Task: estimate the DFT (PBE) result for a neutral N-site vacancy in HfWN2 (P-6m2) (36 atoms/cell).
Answer: density of states within about 0.4 eV of the Fermi energy 0.308 states/eV per atom

Q: What does DFT (PBE) give for reidite (ZrSiO4)?
A: The ΔE_f is -3.05 eV atom⁻¹.
In experiments on ZrSiO4 (zircon, I41/amd), the formation enthalpy is -2033.4 kJ/mol (298 K).